Compound	Symmetry	System	Method	Remark	Result	measured
In₂GaAlS₆	C2/c	Ge dopant on a Ga site, on 1 of 4 sublattice sites	optPBE-vdW	-	theoretical largest gap near E_F 1.165 eV; theoretical E_LUMO − E_HOMO 0.000 eV	-
KYIn2I6	R3	Br substituting for I (2-fold site), 1 in 18	r2SCAN0	-	theoretical largest gap near E_F 4.287 eV; theoretical E_LUMO − E_HOMO 4.287 eV	-
monoclinic aluminum orthoniobate	-	Fe dopant on an Al site, x_Fe = 12.5%	GGA-PBEsol	doubtful	theoretical largest gap near E_F 1.131 eV	-
Ga₂AlNP₂	I-4m2	-	GGA-PBEsol	-	theoretical largest gap near E_F 0.601 eV; theoretical E_LUMO − E_HOMO 0.601 eV	-
BaSr₃O₄	Pm-3m	P dopant on an O site (next to 6 Sr), on 1 of 16 sublattice sites	AM05	-	theoretical largest gap near E_F 2.154 eV; theoretical E_LUMO − E_HOMO 0.000 eV	-
Rb₂Cu₂TiTe₄	C222	Zn dopant on a Cu site (site 2 of 2), on 1 of 8 sublattice sites	HSE	-	theoretical largest gap near E_F 0.653 eV; theoretical E_LUMO − E_HOMO 0.363 eV; total spin moment m_s of the cell 1 Bohr magnetons; largest single-site spin moment (m_max) 0.565 Bohr magnetons	-
SnGe₂N₄	I-42d	In dopant on a Sn site, on 1 of 4 sublattice sites	DFT-LDA	-	theoretical largest gap near E_F 1.039 eV; theoretical E_LUMO − E_HOMO 0.000 eV	-
Pb₂CdSeTe₂	P-3m1	-	HSE	-	theoretical largest gap near E_F 0.611 eV; theoretical E_LUMO − E_HOMO 0.611 eV	-
tetragonal barium molybdate(VI)	-	Fe dopant on a Mo site, on 1 of 4 sublattice sites	GW (G₀W₀@r2SCAN)	-	theoretical largest gap near E_F 4.063 eV; theoretical E_LUMO − E_HOMO 4.063 eV	undoped BaMoO4 (scheelite, I41/a): optical gap = 4.47 eV (powder, ball-milled 30 min at 850 rpm, crystallite size 27 nm, UV-Vis absorption)
bismuth tetratitanate (Bi₂Ti₄O₁₁)	P-1	Se dopant on an O site (site 5 of 6), on 1 of 22 sublattice sites	r²SCAN	-	theoretical largest gap near E_F 2.403 eV; theoretical E_LUMO − E_HOMO 2.403 eV	undoped Bi2Ti4O11 (monoclinic, C2/c): optical gap = 3.24 eV (powder, UV-Vis diffuse reflectance)
PbHgSSe	P3m1	Ag substituting for Pb, 1 in 9	HSE	-	theoretical largest gap near E_F 1.444 eV; theoretical E_LUMO − E_HOMO 0.000 eV	-
MgAg2SiSe4	I-42m	Cu substituting for Ag, 10% Cu	r2SCAN50	-	theoretical largest gap near E_F 4.472 eV; theoretical E_LUMO − E_HOMO 4.472 eV	-